Simulation summary

According to GGA-PBE, Fe1 Si1 (F-43m, no. 216) has a density of states within about 0.2 eV of the Fermi level of 1.595 states/eV per atom, a mean Fermi velocity of 2.045 10⁵ m/s, a spin polarisation near the Fermi level of -70.56 %, a largest spin moment on one atom of 1.304 μB and an energy relative to the P213 structure of 1227 meV/atom.

In the lab, B2 Re1 (P63/mmc) shows a melting point of 2400 °C. According to r²SCAN, B2 Re1 (Pmmn, no. 59) has a density of states within about 0.2 eV of the Fermi level of 0.273 states/eV per atom and a melting point of 2370 K.

At the GGA-PBEsol level, InPbTe2 (P4/mmm) shows a density of states within about 0.2 eV of the Fermi level of 0.409 states/eV per atom and a mean Fermi velocity of 5.660 10⁵ m/s.

According to PBE+D3(BJ), HfSnS2Te2 (P3m1) (+1% biaxial strain in the (0001) plane) has a density of states within about 0.2 eV of the Fermi level of 0.262 states/eV per atom, an energy relative to the unstrained cell of 1.379 meV/atom and a mean in-plane stress, positive in tension of 0.977 GPa.

At the AM05 level, TiNbPt4Al2 (P4/mmm) shows a density of states within about 0.2 eV of the Fermi level of 0.768 states/eV per atom.

According to GGA-PBE, Ni4SiGe3 (Pm) (on the lattice of Pt4SiGe3) has a density of states within about 0.2 eV of the Fermi level of 0.429 states/eV per atom.

According to RPBE, Ag1 Cu2 Ge1 (Pm, no. 6) (-4.5% uniaxial strain along [010], other dimensions held) has a density of states within about 0.2 eV of the Fermi level of 0.256 states/eV per atom.

According to GGA-PBE, B1 Ni2 (I4/mcm, no. 140) (+1% biaxial strain in the (100) plane) has a density of states within about 0.2 eV of the Fermi level of 0.626 states/eV per atom and an energy relative to the unstrained cell of 2.036 meV/atom.